DFT results

Calculations on the reaction [C6H5N]H* + CoCp(CO)2 → [C6H5N]Co(CO)2* + CpH (CoCp(CO)2 = dicarbonyl(cyclopentadienyl)cobalt) at a full inhibitor layer of aniline (bound by aniline → C6H6N* + ½ H2; 2.0 per nm²), less one molecule per cell, on pristine Co(0001) (in-plane cell area 1.47 nm², pressure of the gas 10 Pa) with transition-state theory on rev-vdW-DF2//r2SCAN+rVV10 (remark: not checked against measurements; a structure isn't fully relaxed; other bonds change too; the product can fall back, so it assumes a further step that takes 1 s; with estimated vibrations) yield a log10(net TOF / s⁻¹) at 150 °C, without competing reactions of -4.7, a log10(net TOF / s⁻¹) at 250 °C, without competing reactions of -1.3 and a log10(net TOF / s⁻¹) at 350 °C, without competing reactions of 1.7.
Calculations on the reaction Ru(chd)(CO)3 → Ru(chd)(CO)2* + CO* (Ru(chd)(CO)3 = tricarbonyl(1,3-cyclohexadiene)ruthenium) on pristine Cu(111) (in-plane cell area 0.88 nm², pressure of the gas 10 Pa) with transition-state theory on optB88-vdW//r2SCAN+rVV10 (remark: r2SCAN+rVV10 missed its lab check on sticking probabilities; a lower, reacted state exists; the product can fall back, so it assumes a further step that takes 1 s) yield a log10(net TOF / s⁻¹) at 150 °C, without competing reactions of 0.2, a log10(net TOF / s⁻¹) at 250 °C, without competing reactions of -2.6, a log10(net TOF / s⁻¹) at 350 °C, without competing reactions of -4.4 and a log10(net TOF / s⁻¹) at 450 °C, without competing reactions of -5.7.